Simulation summary

crystal & space group & system & theory & work function [eV] \\
\hline
orthorhombic MnCoZn2 & Immm & (010) slab & r2SCAN meta-GGA & 4.57 \\
epsilon-Ag3Sn & Pmmn & (001) slab, another cut & r2SCAN meta-GGA & 4.30 \\
tetragonal Fe3Be2Si3 & P4/mmm & (112) slab, no spin & DFT (PBEsol) & 4.75 \\
cubic MnAu3 & Pm-3m & (110) slab & r2SCAN meta-GGA & 4.82 \\